Calculated properties

| Formula | Space group | Theory | Remark | Result |
|---|---|---|---|---|
| Li4P2O7 | P21/c, no. 14 | r2SCAN meta-GGA | - | C11 112 GPa; C12 28.6 GPa; C13 51.8 GPa; C22 90.7 GPa; C23 34.9 GPa; C33 121 GPa |
| C5H5ON3 | P-1 | r2SCAN+rVV10 | - | C11 34.9 GPa; C12 7.2 GPa; C13 22.4 GPa; C22 42.1 GPa; C23 6.9 GPa; C33 22.8 GPa |
| Ag2Zn2TeO6 | C2/m | r2SCAN meta-GGA | - | C46 0.3 GPa |
| InCr5S8 (indium chromium sulfide) | P1, no. 1 | r2SCAN meta-GGA | - | C45 0.5 GPa; C46 -1.1 GPa; C56 -6.5 GPa |
| MnF2 (manganese fluoride) | Pbcn, no. 60 | r2SCAN+U | - | C11 108 GPa; C12 75.4 GPa; C13 75.8 GPa; C22 101 GPa; C23 51.6 GPa; C33 120 GPa |
| GdCoB4 (gadolinium cobalt boride) | Pbam, no. 55 | r2SCAN meta-GGA | - | C11 503 GPa; C12 74.6 GPa; C13 74.8 GPa; C22 498 GPa; C23 83.6 GPa; C33 338 GPa |
| Sr2Ru2Ga3 | C2/m | r2SCAN meta-GGA | - | C11 103 GPa; C12 32.2 GPa; C13 37.3 GPa; C22 129 GPa; C23 93.0 GPa; C33 129 GPa |
| ScRu2Sb (scandium ruthenium antimonide) | Fm-3m, no. 225 | r2SCAN meta-GGA | - | C11 362 GPa; C12 117 GPa; C44 110 GPa |
| Ag2HfF6 (silver hafnium fluoride) | P21/c, no. 14 | r2SCAN meta-GGA | - | C11 24.8 GPa; C12 19.4 GPa; C13 13.3 GPa; C22 29.0 GPa; C23 17.8 GPa; C33 20.2 GPa |
| Sr10Al2ClF25 | Fd-3m, no. 227 | r2SCAN meta-GGA | - | C11 127 GPa; C12 49.2 GPa; C44 36.1 GPa |
| KNa4GeAs3 | Pnma, no. 62 | r2SCAN+rVV10 | - | C44 9.5 GPa; C55 17.6 GPa; C66 6.9 GPa |
| SrCaCuSi3 | Fmmm | r2SCAN meta-GGA | - | C11 189 GPa; C12 23.0 GPa; C13 39.5 GPa; C22 112 GPa; C23 20.6 GPa; C33 186 GPa |
| BaCaTe2 (barium calcium telluride) | Pmmn, no. 59 | r2SCAN+rVV10 | - | C11 64.6 GPa; C12 10.7 GPa; C13 33.9 GPa; C22 83.4 GPa; C23 11.3 GPa; C33 66.7 GPa |
| PdPtB (palladium platinum boride) | Pmn21, no. 31 | r2SCAN meta-GGA | - | C11 291 GPa; C12 157 GPa; C13 169 GPa; C22 257 GPa; C23 219 GPa; C33 241 GPa |
| intermetallic ScRh3Sn2 | P-3m1, no. 164 | r2SCAN meta-GGA | elastically unstable | C11 242 GPa; C12 144 GPa; C13 103 GPa; C33 237 GPa; C44 -1.5 GPa; C14 -19.8 GPa |
| intermetallic Ti2Nb3Pd | P-1, no. 2 | r2SCAN meta-GGA | - | C44 42.5 GPa; C55 48.0 GPa; C66 52.8 GPa; C14 -0.1 GPa; C15 -1.2 GPa; C16 -3.4 GPa |
| Sr3Cu4Si2 (strontium copper silicide) | C2/m, no. 12 | r2SCAN meta-GGA | - | C11 93.1 GPa; C12 31.4 GPa; C13 28.8 GPa; C22 127 GPa; C23 44.4 GPa; C33 81.6 GPa |
| La3In7 | Cmmm | r2SCAN meta-GGA | - | C44 27.6 GPa; C55 37.5 GPa; C66 24.6 GPa |
| C6H16Cl2GeP2 | C2/c, no. 15 | r2SCAN+rVV10 | - | C44 7.0 GPa; C55 6.9 GPa; C66 6.4 GPa; C15 -3.3 GPa; C25 -0.2 GPa; C35 -3.2 GPa |
| langbeinite-type Rb2Cd2(SO4)3 | - | r2SCAN meta-GGA | - | C11 71.0 GPa; C12 20.5 GPa; C44 20.4 GPa |
| intermetallic LuCoSn | Pnma, no. 62 | r2SCAN meta-GGA | - | C11 130 GPa; C12 44.5 GPa; C13 47.7 GPa; C22 176 GPa; C23 57.2 GPa; C33 132 GPa |
| Ni3PtO6 (nickel platinum oxide) | R3, no. 146 | r2SCAN+U | - | C11 312 GPa; C12 150 GPa; C13 138 GPa; C33 279 GPa; C44 86.4 GPa; C14 0.8 GPa |
| intermetallic ScFe4Sn6 | I-42m, no. 121 | r2SCAN meta-GGA | - | C11 137 GPa; C12 36.4 GPa; C13 49.6 GPa; C33 136 GPa; C44 26.9 GPa; C66 13.0 GPa |
| Sc2PtZn | P4/mmm | r2SCAN meta-GGA | - | C11 156 GPa; C12 94.1 GPa; C13 82.5 GPa; C33 145 GPa; C44 64.4 GPa; C66 69.7 GPa |
| ZnGa3ON3 | P1, no. 1 | r2SCAN meta-GGA | - | C11 313 GPa; C12 131 GPa; C13 97.5 GPa; C22 312 GPa; C23 97.1 GPa; C33 347 GPa |
| Sr2Mo2N5 | Pmm2 | r2SCAN meta-GGA | - | C11 236 GPa; C12 66.5 GPa; C13 87.9 GPa; C22 168 GPa; C23 65.0 GPa; C33 95.1 GPa |
| EuMoO4 (europium molybdenum oxide) | I41/a, no. 88 | r2SCAN meta-GGA | - | C16 -19.2 GPa |
| K2PbRh2O6 (potassium lead rhodium oxide) | C2/m, no. 12 | r2SCAN meta-GGA | - | C44 32.6 GPa; C55 20.9 GPa; C66 70.2 GPa; C15 -7.8 GPa; C25 13.2 GPa; C35 5.3 GPa |
| Sc2Nb3Ge4 (scandium niobium germanide) | Pnma, no. 62 | r2SCAN meta-GGA | - | C44 99.9 GPa; C55 85.2 GPa; C66 73.7 GPa |
| Ca3Al3N5 (calcium aluminum nitride) | P-1, no. 2 | r2SCAN meta-GGA | - | C11 240 GPa; C12 89.0 GPa; C13 57.6 GPa; C22 196 GPa; C23 94.1 GPa; C33 208 GPa |
| intermetallic ZnAl2 | P-3m1, no. 164 | r2SCAN meta-GGA | - | C11 131 GPa; C12 70.8 GPa; C13 70.0 GPa; C33 135 GPa; C44 29.2 GPa; C14 0.8 GPa |
| C5H7N3OS2 | P-1 | r2SCAN+rVV10 | - | C11 24.3 GPa; C12 9.7 GPa; C13 12.2 GPa; C22 24.7 GPa; C23 12.9 GPa; C33 33.7 GPa |